First-principles data

| formula | symmetry | theory | result |
|---|---|---|---|
| TiCoNi₂Si₂ | P2₁/m | LDA | density of states within about 0.4 eV of the Fermi level 0.678 states/eV per atom |
| LaLu3W6O24 | P1 | r2SCAN | onset of strong absorption (10 per μm) 4.405 eV; reflectance at 589 nm 14.21 %; refractive index at 589 nm 2.210; extinction coefficient at 589 nm 0.000; refractive index at 193 nm 2.099; extinction coefficient at 193 nm 0.986 |